- RuCuZn2 [R-3m]: PBEsol (remark: doubtful) density of states within about 0.2 eV of the Fermi level 0.481 states/eV per atom
- GaAgAu₂Sc₄ [R3̄m], (112̄0) facet, 4.7 Å film: PBEsol density of states within about 0.2 eV of the Fermi level 0.925 states/eV per atom
- Cu₂CaAs₂ [P3̄m1]: r2SCAN+SOC density of states within about 0.2 eV of the Fermi level 0.592 states/eV per atom
- Ga₂InAu₄, (101̄1) surface slab, about 11 Å thick (on the ordered crystal's own axes), with Sn for the outermost Ga: HSE06 density of states within about 0.2 eV of the Fermi level 0.312 states/eV per atom
- RuIr3 [P63/mmc], (10-11) surface, 9.6 Å film: SG4 density of states within about 0.2 eV of the Fermi level 1.190 states/eV per atom
- cobalt monosilicide [Pnma], (100) facet, 7.9 Å film: HSE06 density of states within about 0.2 eV of the Fermi level 0.248 states/eV per atom, spin polarisation near the Fermi level 42.96 %, largest spin moment on one atom 1.632 μB
- UCu2Ge2 [I4/mmm]: PBEsol+SOC density of states within about 0.2 eV of the Fermi level 1.348 states/eV per atom, largest spin moment on one atom 1.905 μB, largest orbital moment on one atom, in size 2.493 μB; vs measured: ordered moment 1.6 μB (ThCr2Si2 type, for U)
- MoTa₂Ti [Immm], (010) facet, 9.2 Å film: LDA (VWN) density of states within about 0.2 eV of the Fermi level 1.108 states/eV per atom
- Ga₅IrZr₃ [P6̄2m]: r2SCAN density of states within about 0.2 eV of the Fermi level 0.360 states/eV per atom
- CuNi₂Sb, (110) surface slab, about 10 Å thick, with Zn for the outermost Cu: r2SCAN density of states within about 0.2 eV of the Fermi level 0.554 states/eV per atom
- CoNiAl6 [R3m], (11-20) surface, 4.1 Å film: r2SCAN+rVV10 density of states within about 0.2 eV of the Fermi level 0.500 states/eV per atom, spin polarisation near the Fermi level -23.18 %, largest spin moment on one atom 2.058 μB
- Ta2NiS4 [P-3m1], sheet, 2 layers: r2SCAN+rVV10 density of states within about 0.2 eV of the Fermi level 0.362 states/eV per atom, spin polarisation near the Fermi level -16.75 %